[PET-MAD-S 1.6 (machine-learned potential)] YCu3AsP [P3m1], 1 + 1 superlattice: highest zone-centre vibration of the computed cell = 263.1 cm⁻¹
[r²SCAN] Co1 Mn1 Ni1 Pd1 [#166], 4 + 4 superlattice (remark: doubtful): volume = 12.8 Å³/atom
[DFT-LDA] P2 Sc1 Zr1 [#166] (remark: doubtful: it includes the strain energy of another functional's geometry): formation energy = -1.53 eV/atom
[GGA-PBEsol] Eu2 Ge1 Si3 Zn4 [#38]: volume = 17.8 Å³/atom
[r²SCAN] As2 Ge1 Hg2 P2 Sn1 [#81], 2 + 2 superlattice: volume = 25.4 Å³/atom
[DFT-LDA] Mo3 Rh1 [#223] (remark: doubtful: it includes the strain energy of another functional's geometry): formation energy = 0.00 eV/atom
[PET-OMat-S (machine-learned potential)] Ge1 Nb6 Sb1 [#115], 2 + 2 superlattice: volume = 18.1 Å³/atom
[DD-PBE0] Ag1 Cd1 Cs1 Se2 [#119]: theoretical band gap = 1.73 eV
[r2SCANh] As1 Ca1 H1 [#160]: theoretical band gap = 1.27 eV
[AM05] cubic CaGeO3 perovskite [#221]: hole mass (harmonic mean over directions) = 0.901 m_e
[OFR2] Pt1 V4 [#166] (remark: doubtful: it includes the strain energy of another functional's geometry): formation energy = -0.30 eV/atom
[GGA-PBEsol] Al1 Co4 Fe2 Ga1 [#59], 2 + 2 superlattice: net magnetic moment = 1.24 μB/atom
[r²SCAN] Rh4 Y3 Zr1 [#123]: volume = 19.4 Å³/atom
[r²SCAN] Rb2AlGaS4 [Pm], 2 + 2 superlattice: mean electron effective mass = 0.43 m_e
[HSE] Ba2ScBiN6 [P4/mmm], 1 + 1 superlattice: theoretical band gap = 0.00 eV
[MACE-MPA-0 (machine-learned potential)] Li2AgAuP4 [P1], 1 + 1 superlattice: bulk modulus = 50 GPa